Relaxed structures from a DFT study of SiH3 adsorbed on Si-terminated TaSi2(10-12) precovered with 15.7 F per nm²

They can include metastable forms and reference structures, such as a clean host or a free molecule. Learned potentials proposed many of the starting structures, and made any amorphous part.

A slab (F24H3Si61Ta27), relaxed in rev-vdW-DF2 with the first 45 atoms held:
115
Lattice="14.3049 0 0 -4.6427 10.6756 0 0 0 22.5" pbc="T T F"
Si 10.787 1.638 6
Si 6.519 2.264 6.038
Si -0.298 5.197 6
Si 9.74 5.822 6.038
Si 2.923 8.755 6
Si -1.344 9.381 6.038
Si 13.721 0.529 6.488
Si 2.636 4.087 6.488
Si 5.857 7.646 6.488
Ta 8.317 0.564 6.88
Si 4.068 1.101 6.86
Ta 11.538 4.123 6.88
Si 7.289 4.66 6.86
Ta 0.454 7.681 6.88
Si 10.509 8.218 6.86
Ta 0.257 3.004 7.31
Ta 3.478 6.563 7.31
Ta 6.698 10.121 7.31
Ta 1.67 0.107 7.74
Ta 4.891 3.665 7.74
Ta 8.112 7.224 7.74
Si 9.069 3.049 7.759
Si -2.015 6.607 7.759
Si 1.205 10.166 7.759
Si 12.182 1.921 8.132
Si 1.098 5.48 8.132
Si 4.319 9.038 8.132
Si 6.761 2.045 8.581
Si 2.493 2.671 8.62
Si 9.981 5.604 8.581
Si 5.714 6.229 8.62
Si -1.103 9.162 8.581
Si 8.935 9.788 8.62
Si 9.695 0.936 9.069
Si -1.389 4.494 9.069
Si 1.831 8.053 9.069
Si 0.042 1.508 9.442
Si 3.263 5.067 9.442
Si 6.483 8.625 9.442
Ta 4.291 0.971 9.461
Ta 7.512 4.53 9.461
Ta 10.733 8.088 9.461
Ta 10.536 3.411 9.891
Ta -0.548 6.97 9.891
Ta 2.672 10.528 9.891
Ta 11.924 0.537 10.32
Si 5.036 3.425 10.344
Ta 0.854 4.088 10.323
Si 8.276 7.039 10.299
Si -2.836 10.572 10.348
Ta 4.072 7.659 10.359
Si 8.168 2.329 10.735
Si 11.398 5.865 10.724
Si 0.316 9.431 10.747
Si 2.748 2.463 11.147
Si 5.951 6.037 11.189
Si 9.194 9.646 11.201
Si 12.801 3.114 11.279
Si 1.693 6.686 11.272
Si 4.877 10.207 11.283
Si 5.732 1.327 11.635
Si -2.119 8.499 11.586
Si 8.878 4.968 11.654
Ta 3.541 4.913 11.925
Ta 6.807 8.516 11.931
Ta 0.327 1.386 12.007
Si 10.225 2.017 12.165
Si -0.817 5.571 12.16
Si 2.422 9.091 12.172
Ta 9.806 7.396 12.346
Ta 3.411 0.265 12.379
Ta 6.618 3.823 12.392
Si 12.232 0.75 12.89
Ta 7.908 0.915 12.912
Si 1.244 4.324 12.881
Ta 11.127 4.507 12.946
Ta 0.022 8.039 12.947
Si 4.551 7.847 13.031
Si 7.334 6.322 13.3
Si 3.761 2.709 13.55
F 0.756 2.861 13.611
F 4.12 6.244 13.644
F 7.228 9.912 13.671
F 10.433 6.343 13.991
F 10.355 8.808 13.997
F 5.335 3.097 14.189
Si -2.946 10.203 14.191
F 0.37 0.526 14.295
Si 1.224 6.158 14.268
Si 4.751 0.02 14.515
F 6.405 0.458 14.515
Si 12.021 2.521 14.451
Si 7.991 3.61 14.54
F 4.386 10.499 14.573
F 9.564 4.155 14.664
F -1.539 7.302 14.665
F 8.322 2.007 14.86
Si -1.822 5.652 14.911
F 0.385 9.072 14.928
F 2.998 2.917 14.97
Si 4.244 8.934 15.082
F -1.017 2.706 15.436
F 10.929 1.959 15.505
F -0.225 5.393 15.451
F 2.23 6.103 15.52
Si 7.704 6.899 15.621
H 7.954 8.366 15.614
F -2.625 9.932 15.736
F 2.879 8.88 15.888
F 4.446 0.604 15.97
F 7.407 4 15.98
H 8.895 6.194 16.156
F 5.39 8.85 16.177
F 11.752 5.686 16.329
H 6.466 6.538 16.359

A slab (F24H3Si61Ta27), relaxed in rev-vdW-DF2 with the first 45 atoms held:
115
Lattice="14.3049 0 0 -4.6427 10.6756 0 0 0 22.5" pbc="T T F"
Si 10.787 1.638 6
Si 6.519 2.264 6.038
Si -0.298 5.197 6
Si 9.74 5.822 6.038
Si 2.923 8.755 6
Si -1.344 9.381 6.038
Si 13.721 0.529 6.488
Si 2.636 4.087 6.488
Si 5.857 7.646 6.488
Ta 8.317 0.564 6.88
Si 4.068 1.101 6.86
Ta 11.538 4.123 6.88
Si 7.289 4.66 6.86
Ta 0.454 7.681 6.88
Si 10.509 8.218 6.86
Ta 0.257 3.004 7.31
Ta 3.478 6.563 7.31
Ta 6.698 10.121 7.31
Ta 1.67 0.107 7.74
Ta 4.891 3.665 7.74
Ta 8.112 7.224 7.74
Si 9.069 3.049 7.759
Si -2.015 6.607 7.759
Si 1.205 10.166 7.759
Si 12.182 1.921 8.132
Si 1.098 5.48 8.132
Si 4.319 9.038 8.132
Si 6.761 2.045 8.581
Si 2.493 2.671 8.62
Si 9.981 5.604 8.581
Si 5.714 6.229 8.62
Si -1.103 9.162 8.581
Si 8.935 9.788 8.62
Si 9.695 0.936 9.069
Si -1.389 4.494 9.069
Si 1.831 8.053 9.069
Si 0.042 1.508 9.442
Si 3.263 5.067 9.442
Si 6.483 8.625 9.442
Ta 4.291 0.971 9.461
Ta 7.512 4.53 9.461
Ta 10.733 8.088 9.461
Ta 10.536 3.411 9.891
Ta -0.548 6.97 9.891
Ta 2.672 10.528 9.891
Ta 11.93 0.508 10.302
Si 5.035 3.42 10.348
Ta 0.86 4.122 10.343
Si 8.276 7.025 10.288
Ta 4.083 7.666 10.348
Si -2.818 10.569 10.372
Si 8.163 2.331 10.736
Si 11.386 5.887 10.716
Si 0.301 9.469 10.713
Si 2.751 2.45 11.179
Si 5.958 6.038 11.207
Si 12.793 3.108 11.254
Si 1.714 6.702 11.266
Si 9.216 9.631 11.293
Si 4.916 10.232 11.262
Si 5.672 1.351 11.637
Si 8.914 4.931 11.648
Si -2.237 8.498 11.622
Ta 6.841 8.534 11.932
Ta 0.338 1.406 12.012
Ta 3.542 4.899 11.959
Si 10.3 1.933 12.129
Si -0.839 5.507 12.145
Si 2.398 9.094 12.133
Ta 9.78 7.314 12.341
Ta 3.383 0.219 12.439
Ta 6.618 3.828 12.398
Ta 0.016 8.086 12.841
Ta 7.881 0.901 12.871
Ta 11.149 4.458 12.88
Si 12.36 0.886 13.02
Si 1.23 4.535 13.017
Si 4.567 7.832 12.963
Si 7.318 6.317 13.293
F 0.789 2.979 13.604
F 4.128 6.308 13.648
F 7.182 10.027 13.62
Si 3.846 3.373 14.025
F 3.596 1.684 14.098
Si 0.859 0.277 14.312
F -2.275 10.142 14.323
F 10.232 7.498 14.447
Si 4.133 9.633 14.352
F 6.23 0.525 14.514
F 5.45 3.287 14.466
Si 8.059 3.491 14.508
F -1.585 7.61 14.508
F 9.532 4.283 14.565
Si -2.735 6.392 14.579
Si 1.042 6.372 14.578
Si 0.992 9.605 14.682
F 12.115 1.45 14.786
F 8.609 1.93 14.822
F 9.581 9.832 14.972
Si 12.081 3.233 15.066
F 2.608 9.177 15.337
F 3.194 3.741 15.435
F 1.124 1.264 15.542
F 2.373 6.503 15.473
Si 7.182 6.873 15.625
F -0.773 3.337 15.712
F -0.04 5.902 15.685
H 7.263 8.356 15.674
F 5.041 9.729 15.679
F 7.521 3.826 15.977
H 5.868 6.376 16.126
F 0.288 9.753 16.11
F 11.461 6.177 16.158
F 11.091 3.124 16.318
H 8.333 6.267 16.345

A slab (F24H3Si61Ta27), relaxed in rev-vdW-DF2 with the first 45 atoms held:
115
Lattice="14.3049 0 0 -4.6427 10.6756 0 0 0 22.5" pbc="T T F"
Si 10.787 1.638 6
Si 6.519 2.264 6.038
Si -0.298 5.197 6
Si 9.74 5.822 6.038
Si 2.923 8.755 6
Si -1.344 9.381 6.038
Si 13.721 0.529 6.488
Si 2.636 4.087 6.488
Si 5.857 7.646 6.488
Ta 8.317 0.564 6.88
Si 4.068 1.101 6.86
Ta 11.538 4.123 6.88
Si 7.289 4.66 6.86
Ta 0.454 7.681 6.88
Si 10.509 8.218 6.86
Ta 0.257 3.004 7.31
Ta 3.478 6.563 7.31
Ta 6.698 10.121 7.31
Ta 1.67 0.107 7.74
Ta 4.891 3.665 7.74
Ta 8.112 7.224 7.74
Si 9.069 3.049 7.759
Si -2.015 6.607 7.759
Si 1.205 10.166 7.759
Si 12.182 1.921 8.132
Si 1.098 5.48 8.132
Si 4.319 9.038 8.132
Si 6.761 2.045 8.581
Si 2.493 2.671 8.62
Si 9.981 5.604 8.581
Si 5.714 6.229 8.62
Si -1.103 9.162 8.581
Si 8.935 9.788 8.62
Si 9.695 0.936 9.069
Si -1.389 4.494 9.069
Si 1.831 8.053 9.069
Si 0.042 1.508 9.442
Si 3.263 5.067 9.442
Si 6.483 8.625 9.442
Ta 4.291 0.971 9.461
Ta 7.512 4.53 9.461
Ta 10.733 8.088 9.461
Ta 10.536 3.411 9.891
Ta -0.548 6.97 9.891
Ta 2.672 10.528 9.891
Ta 11.942 0.522 10.33
Si 5.035 3.454 10.349
Ta 0.85 4.096 10.307
Si 8.278 7.036 10.288
Ta 4.092 7.661 10.338
Si -2.829 10.582 10.356
Si 8.184 2.337 10.739
Si 11.393 5.889 10.68
Si 0.29 9.422 10.711
Si 2.742 2.482 11.187
Si 12.774 3.084 11.246
Si 5.964 6.061 11.238
Si 1.706 6.674 11.24
Si 9.216 9.625 11.287
Si 4.922 10.244 11.281
Si 5.715 1.391 11.617
Si 8.913 4.929 11.64
Si -2.183 8.521 11.618
Ta 6.829 8.537 11.932
Ta 0.329 1.424 12.004
Ta 3.549 4.934 11.971
Si 10.323 1.935 12.121
Si -0.838 5.51 12.097
Si 2.42 9.048 12.162
Ta 9.817 7.295 12.308
Ta 3.368 0.252 12.378
Ta 6.643 3.85 12.403
Ta 11.134 4.491 12.836
Ta 7.887 0.933 12.904
Si 1.214 4.466 12.909
Ta 0.013 7.959 12.89
Si 4.542 7.953 13.016
Si 12.364 0.919 13.13
Si 7.378 6.34 13.295
F 0.68 3.007 13.638
F 4.074 6.392 13.633
F 7.284 9.976 13.596
Si 0.904 10.344 13.63
Si 3.886 3.449 14.05
F 3.608 1.79 14.099
Si 0.958 0.331 14.315
F -2.248 10.1 14.287
F 10.283 7.671 14.441
F 5.505 3.37 14.46
Si 8.131 3.554 14.483
Si -2.786 6.492 14.527
Si 4.187 9.743 14.549
F 12.19 3.593 14.648
F 9.686 4.196 14.585
Si 1.026 6.217 14.571
F -1.526 7.589 14.577
F 6.274 0.776 14.663
F 8.583 1.962 14.794
F 0.557 9.207 14.836
F 9.63 10 15.087
Si 12.08 2.017 15.221
F 1.391 1.34 15.481
F 3.27 3.84 15.47
F 2.293 6.442 15.523
F 5.481 10.056 15.468
F -0.043 5.515 15.574
Si 7.242 6.903 15.622
H 7.315 8.384 15.674
F 3.142 9.211 15.661
F 7.62 3.907 15.959
F 10.773 2.059 16.116
F 11.393 6.106 16.067
H 5.935 6.397 16.132
F 13.275 1.937 16.255
H 8.402 6.314 16.343

A slab (F24H3Si61Ta27), relaxed in rev-vdW-DF2 with the first 45 atoms held:
115
Lattice="14.3049 0 0 -4.6427 10.6756 0 0 0 22.5" pbc="T T F"
Si 10.787 1.638 6
Si 6.519 2.264 6.038
Si -0.298 5.197 6
Si 9.74 5.822 6.038
Si 2.923 8.755 6
Si -1.344 9.381 6.038
Si 13.721 0.529 6.488
Si 2.636 4.087 6.488
Si 5.857 7.646 6.488
Ta 8.317 0.564 6.88
Si 4.068 1.101 6.86
Ta 11.538 4.123 6.88
Si 7.289 4.66 6.86
Ta 0.454 7.681 6.88
Si 10.509 8.218 6.86
Ta 0.257 3.004 7.31
Ta 3.478 6.563 7.31
Ta 6.698 10.121 7.31
Ta 1.67 0.107 7.74
Ta 4.891 3.665 7.74
Ta 8.112 7.224 7.74
Si 9.069 3.049 7.759
Si -2.015 6.607 7.759
Si 1.205 10.166 7.759
Si 12.182 1.921 8.132
Si 1.098 5.48 8.132
Si 4.319 9.038 8.132
Si 6.761 2.045 8.581
Si 2.493 2.671 8.62
Si 9.981 5.604 8.581
Si 5.714 6.229 8.62
Si -1.103 9.162 8.581
Si 8.935 9.788 8.62
Si 9.695 0.936 9.069
Si -1.389 4.494 9.069
Si 1.831 8.053 9.069
Si 0.042 1.508 9.442
Si 3.263 5.067 9.442
Si 6.483 8.625 9.442
Ta 4.291 0.971 9.461
Ta 7.512 4.53 9.461
Ta 10.733 8.088 9.461
Ta 10.536 3.411 9.891
Ta -0.548 6.97 9.891
Ta 2.672 10.528 9.891
Ta 11.916 0.508 10.29
Si 5.038 3.421 10.346
Ta 0.859 4.115 10.344
Si 8.288 7.015 10.325
Ta 4.08 7.662 10.348
Si -2.808 10.561 10.359
Si 8.16 2.335 10.739
Si 0.298 9.463 10.71
Si 11.365 5.904 10.778
Si 2.754 2.446 11.172
Si 12.794 3.099 11.248
Si 5.956 6.033 11.205
Si 9.207 9.626 11.168
Si 1.71 6.69 11.269
Si 4.907 10.223 11.264
Si 5.673 1.353 11.634
Si -2.24 8.489 11.621
Si 8.923 4.948 11.689
Ta 6.822 8.517 11.92
Ta 0.331 1.386 11.979
Ta 3.543 4.887 11.964
Si 10.288 1.926 12.119
Si 2.387 9.087 12.128
Si -0.832 5.502 12.154
Ta 3.386 0.219 12.43
Ta 6.618 3.826 12.403
Ta 9.738 7.411 12.465
Ta 0.002 8.077 12.835
Ta 7.873 0.89 12.871
Ta 11.176 4.386 12.894
Si 12.347 0.854 12.973
Si 1.237 4.436 13.004
Si 4.554 7.824 12.966
Si 7.289 6.31 13.307
F 0.834 2.876 13.638
F 7.206 9.976 13.592
F 4.098 6.308 13.657
Si 3.856 3.362 14.023
Si -3.88 10.653 14.049
F 3.551 1.679 14.098
F 9.728 9.135 14.091
F -2.28 10.157 14.342
Si 4.116 9.62 14.354
F 6.217 0.495 14.52
F 5.452 3.227 14.475
Si 8.062 3.489 14.505
Si 0.992 6.296 14.492
F -1.677 7.586 14.549
F 9.543 4.274 14.566
F 10.188 6.934 14.56
Si -2.568 6.179 14.717
Si 0.98 9.574 14.689
F 12.07 1.348 14.765
F 8.609 1.922 14.812
Si 12.067 3.105 15.059
F 2.599 9.142 15.337
F 3.205 3.733 15.437
F 0.419 0.493 15.52
F 2.267 6.439 15.466
F -0.142 5.793 15.558
Si 7.134 6.889 15.635
F -0.784 3.192 15.705
H 7.312 8.365 15.677
F 5.033 9.718 15.677
F 7.53 3.813 15.979
H 5.768 6.494 16.084
F 0.281 9.723 16.12
F 11.071 3.022 16.309
F 11.659 6.015 16.303
H 8.203 6.221 16.421

A slab (F24Si60Ta27), relaxed in rev-vdW-DF2 with the first 45 atoms held:
111
Lattice="14.3049 0 0 -4.6427 10.6756 0 0 0 22.5" pbc="T T F"
Si 10.787 1.638 6
Si 6.519 2.264 6.038
Si -0.298 5.197 6
Si 9.74 5.822 6.038
Si 2.923 8.755 6
Si -1.344 9.381 6.038
Si 13.721 0.529 6.488
Si 2.636 4.087 6.488
Si 5.857 7.646 6.488
Ta 8.317 0.564 6.88
Si 4.068 1.101 6.86
Ta 11.538 4.123 6.88
Si 7.289 4.66 6.86
Ta 0.454 7.681 6.88
Si 10.509 8.218 6.86
Ta 0.257 3.004 7.31
Ta 3.478 6.563 7.31
Ta 6.698 10.121 7.31
Ta 1.67 0.107 7.74
Ta 4.891 3.665 7.74
Ta 8.112 7.224 7.74
Si 9.069 3.049 7.759
Si -2.015 6.607 7.759
Si 1.205 10.166 7.759
Si 12.182 1.921 8.132
Si 1.098 5.48 8.132
Si 4.319 9.038 8.132
Si 6.761 2.045 8.581
Si 2.493 2.671 8.62
Si 9.981 5.604 8.581
Si 5.714 6.229 8.62
Si -1.103 9.162 8.581
Si 8.935 9.788 8.62
Si 9.695 0.936 9.069
Si -1.389 4.494 9.069
Si 1.831 8.053 9.069
Si 0.042 1.508 9.442
Si 3.263 5.067 9.442
Si 6.483 8.625 9.442
Ta 4.291 0.971 9.461
Ta 7.512 4.53 9.461
Ta 10.733 8.088 9.461
Ta 10.536 3.411 9.891
Ta -0.548 6.97 9.891
Ta 2.672 10.528 9.891
Ta 11.929 0.515 10.305
Si 5.037 3.418 10.35
Ta 0.859 4.121 10.343
Si 8.276 7.004 10.289
Ta 4.078 7.669 10.347
Si -2.818 10.564 10.373
Si 11.383 5.896 10.728
Si 0.301 9.471 10.715
Si 8.15 2.343 10.757
Si 5.951 6.019 11.148
Si 2.75 2.45 11.178
Si 12.794 3.106 11.252
Si 1.714 6.702 11.264
Si 9.222 9.619 11.271
Si 4.915 10.228 11.266
Si 5.676 1.354 11.641
Si 8.908 4.942 11.634
Si -2.251 8.488 11.633
Ta 0.334 1.397 12.007
Ta 3.548 4.896 11.967
Ta 6.84 8.511 11.971
Si 10.291 1.932 12.133
Si -0.834 5.506 12.15
Si 2.396 9.104 12.138
Ta 3.383 0.22 12.444
Ta 6.612 3.853 12.418
Ta 9.754 7.322 12.372
Ta 0.01 8.087 12.84
Ta 7.884 0.908 12.892
Ta 11.154 4.449 12.876
Si 12.362 0.902 13.026
Si 1.239 4.51 13.013
Si 4.553 7.838 12.972
Si 7.214 6.279 13.21
F 0.793 2.962 13.611
F 4.094 6.32 13.647
F 7.179 10.025 13.599
Si 3.88 3.372 14.034
F 3.552 1.69 14.091
Si 0.845 0.242 14.289
F -2.269 10.143 14.325
Si 4.147 9.638 14.371
F 6.223 0.512 14.52
F 5.467 3.174 14.492
Si 8.037 3.583 14.54
F 10.198 7.391 14.473
F -1.612 7.614 14.511
F 9.539 4.324 14.555
Si -2.713 6.354 14.605
Si 1.025 6.358 14.56
Si 0.997 9.591 14.693
F 12.107 1.43 14.781
F 8.53 2 14.858
F 9.583 9.75 14.89
Si 12.069 3.222 15.067
F 2.611 9.171 15.347
F 3.229 3.76 15.438
F 1.052 1.208 15.544
F 2.337 6.491 15.479
F -0.073 5.874 15.648
F -0.79 3.319 15.721
F 5.081 9.681 15.68
F 7.537 4.003 15.995
F 0.286 9.734 16.117
F 11.502 6.143 16.184
F 11.066 3.102 16.304
